{"compound": "SiSn", "space_group": "Imm2, #44", "system": "ε_[001] = -3%, uniaxial", "method": "GGA-PBEsol", "calculated band gap [eV]": 0.0}